Mo_Zr at the prismatic ⟨a⟩ edge dislocation in zirconium (#194) (dislocation with 1/3⟨11-20⟩ Burgers vector on the (1-100) slip plane, line sense along [0001], supercell length 10.2 Å per defect along the line) was studied in GGA-PBEsol, where its distance from Mo to its nearest atom (in the bulk) equals 2.86 Å and its Löwdin charge of Mo (in the bulk) equals 0.08 e.
Within r²SCAN, Mo on Si's site at the Si core of the Frank partial of vacancy type in SiC (P63mc) (4H polytype, Burgers vector 1/4[0001], line along ⟨11-20⟩, fault plane (0001), lowest core structure found, one defect per 12.3 Å of line) is found to have a distance from Mo to its nearest atom (at the core, charge 0) of 2.06 Å, a Löwdin charge of Mo (at the core, charge 0) of 0.96 e, a Hirshfeld moment of Mo (at the core, charge 0) of 1.54 μB, a distance of its best site from the core's centre (charge 0) of 2.0 Å and an excess Voronoi volume of its best site in the clean core (charge 0) of 13.7 %.
Within r²SCAN, interstitially incorporated Mo in amorphous Hf2Si2O5N2 (charge state q = 0, lowest-energy site per supercell, averaged over supercells) (remark: this method missed its lab check; a learned potential made the glass) is found to have a distance from Mo to its nearest atom of 2.06 Å.